1. Ti9Mg7N16 (R-3m, No. 166): r2SCAN meta-GGA magnetic moment 0.00 μB per atom
2. YbB (Cmcm, No. 63): r²SCAN+D4 density 8.62 g/cm³, energy above competing phases 32 meV/atom, states at Fermi level 0.85 per eV per atom